crystal & space group & case & theory & remark & result \\
\hline
K3Ta2BiO9 & P-3m1 & Zr substituting for Ta, 1 in 4 & LAK & - & maximum atom-resolved spin moment 0.094 μ_B \\
clinopyroxene MgGeO3 & C2/c & Pt substituting for Mg (site 1 of 2), 1 in 8 & r2SCAN+rVV10 & - & substitution energy 8.03 eV \\
tetragonal Ti$_{2}$TaNi$_{2}$Al$_{5}$ & P4/mbm & (101) surface, d$_{slab}$ = 3.6 Å & HSE06 & - & conduction band minimum below the vacuum level 3.98 eV \\
tetragonal CsNaSb & I4/mmm & - & PBEsol & - & formation energy from the elements -0.39 eV/atom \\
triclinic Ti$_{5}$N$_{2}$ & P$\bar{1}$ & neutral vacant Ti site (VTi) (site 1 of 3), N-rich limit, 28-atom supercell & HSE06 & doubtful: it includes the strain energy of another functional's geometry & ΔE$_{f}$ 2.31 eV \\
Fe3Si4 & C2/m & - & r²SCAN & doubtful: it includes the strain energy of another functional's geometry & formation energy from the elements -0.04 eV/atom \\
rhombohedral In$_{8}$GaSn$_{6}$ & R$\bar{3}$ & - & HSE06 & - & computed electronic band gap 0.00 eV \\
monoclinic Ga$_{2}$AlPAs$_{2}$ & C2 & neutral Ga interstitial (Ga$_\text{i}$), 48 atoms per supercell & rSCAN & - & computed largest gap near E$_{F}$ 1.291 eV; computed electronic gap between occupied and empty levels 0.000 eV \\
BiIn$_{3}$Te$_{6}$ & - & neutral vacant Te site (VTe) (site 4 of 6) in a sheet, 40 atoms per supercell & HSE06 & - & computed largest gap near E$_{F}$ 0.308 eV; computed electronic gap between occupied and empty levels 0.308 eV \\
orthorhombic ScAu$_{2}$Si & Cmcm & (110) surface, d$_{slab}$ = 11.1 Å & HISS & - & computed electronic band gap 0.00 eV \\
TaIrO4 & C2/m & (100) surface, 5.9 Å film & r²SCAN & - & conduction band minimum below the vacuum level 5.27 eV \\
rhombohedral Ta$_{5}$Nb$_{2}$Co$_{6}$ & R$\bar{3}$m & (10$\bar{1}$1) surface, d$_{slab}$ = 8.4 Å & PBEsol & - & computed electronic band gap 0.00 eV \\